First-principles data

According to PET-OMat-S (machine-learned potential), Nb2TiWO8 (Cm) (remark: doubtful: it relaxed to a cell whose proportions differ from the given one's by over 8%; without LO-TO splitting) has an ω_max(Γ) of 837 1/cm.